Computed values

Within r²SCAN, the (001) surface of Li3Ag9Te2 (P21/m) is found to have a specific surface energy of 0.53 J m-2.
The (010) surface of TlBa2F5 (Cm) was studied in r²SCAN+rVV10, where its specific surface energy equals 0.43 J m-2.
The (201) surface of Ni2Pt3 (P4/m) was studied in r²SCAN, where its specific surface energy equals 2.03 J m-2.
The (311) surface of Ti2FeCo3GaGe (Cmme) was studied in r²SCAN, where its specific surface energy equals 2.48 J m-2.
Within r²SCAN, the (010) surface of HfW2O6 (P2_1/c) is found to have a specific surface energy of 1.74 J m-2.
The (0001) surface of Mg2BeB5 (R-3m) was studied in r²SCAN, where its specific surface energy equals 0.99 J m-2.
The (111) surface of epsilon-FeSi (P213) (no spin) was studied in GGA-PBEsol (remark: may be polar), where its specific surface energy equals 2.93 J m-2.
Within r²SCAN, the (010) surface of TiSi39C40 (Pm) is found to have a specific surface energy of 2.90 J m-2.
Within r²SCAN, the (110) surface of Zr6Pd2Hg (I4/mmm) is found to have a specific surface energy of 1.78 J m-2.
The (01-18) surface of ThNi3 (R-3m) (spin-paired calculation) was studied in r²SCAN+rVV10, where its specific surface energy equals 2.01 J m-2.
The (101) surface of K2NiF4-type dicalcium germanate (I4/mmm) was studied in r²SCAN, where its specific surface energy equals 1.25 J m-2.
The (101) surface of YSc2Ge6SbTe12 (C2/m) was studied in r²SCAN+rVV10, where its specific surface energy equals 0.45 J m-2.
The (01-15) surface of Ba2Cu2Te (R-3m) was studied in r²SCAN, where its specific surface energy equals 0.37 J m-2.
The (100) surface of PtAlSi (Cmce) was studied in r²SCAN, where its specific surface energy equals 1.36 J m-2.
Within r²SCAN+rVV10, the (001) surface of Hf3Ga2Ge2SiTe (I-4m2) is found to have a specific surface energy of 0.30 J m-2.
Within r²SCAN, the (105) surface of TiW2MnFe5Al3 (I-4m2) (spin-paired calculation) (remark: may be polar) is found to have a specific surface energy of 3.74 J m-2.
Within r²SCAN, the (102) surface of RuPt (P4/mmm) is found to have a specific surface energy of 2.45 J m-2.
The (0001) surface of Mg2AuO2Cl (R-3m) (alt. termination) was studied in r²SCAN (remark: may be polar), where its specific surface energy equals 1.76 J m-2.
Within r²SCAN, the (012) surface of orthorhombic SrSnO3 (Pnma) is found to have a specific surface energy of 1.51 J m-2.
The (111) surface of half-Heusler MnIrSb (F-43m) was studied in r²SCAN, where its specific surface energy equals 1.13 J m-2.
The (0001) surface of ScCl2 (P63/mmc) was studied in r²SCAN+D4, where its specific surface energy equals 0.09 J m-2.
The (01-12) surface of NiCo3Sn6Te6 (R-3) was studied in r²SCAN, where its specific surface energy equals 0.68 J m-2.
Within r²SCAN, the (110) surface of zinc blende beryllium selenide (F-43m) is found to have a specific surface energy of 0.57 J m-2.
Within r²SCAN, the (211) surface of La2Au5Ge3 (Ibam) is found to have a specific surface energy of 0.90 J m-2.
Within r²SCAN+rVV10, the (11-22) surface of GeS2 (germanium disulphide) (P3_221) (remark: may be polar) is found to have a specific surface energy of 0.37 J m-2.
Within r²SCAN, the (001) surface of BiMg6RhSn10O30 (Cm) is found to have a specific surface energy of 1.05 J m-2.
Within r²SCAN, the (001) surface of Sr12PbBi5PtSc5O36 (P1) (remark: may be polar) is found to have a specific surface energy of 1.16 J m-2.
The (101) surface of Sr2Pt5B2 (P4/mmm) was studied in LDA, where its specific surface energy equals 1.23 J m-2.
The (110) surface of Sr2ZrGeO6 (I4/m) was studied in r²SCAN, where its specific surface energy equals 1.26 J m-2.
The (113) surface of C3S2 (tricarbon disulfide) (Cmce) was studied in r²SCAN+rVV10, where its specific surface energy equals 0.13 J m-2.
The (301) surface of HfZr4Ge3 (I4/mcm) was studied in r²SCAN, where its specific surface energy equals 1.88 J m-2.
Within r²SCAN, the (10-1) surface of LaSc3Se6 (P2_1/m) is found to have a specific surface energy of 0.60 J m-2.